DFT results

Formula; Symmetry; Case; Method; Remark; Result
CsKSnCl6 (cesium potassium tin chloride); F-43m, No. 216; (110) surface plane, film 14.9 angstroms in thickness; DFT (PBE); -; E_vac − E_CBM 4.55 eV
Sr2PdO3 (strontium palladium oxide); Immm, No. 71; Sr_i (q = 0) defect, vs. pure elements, 30 atoms/cell; DFT-LDA; doubtful: it includes the strain energy of another functional's geometry; formation enthalpy 0.64 eV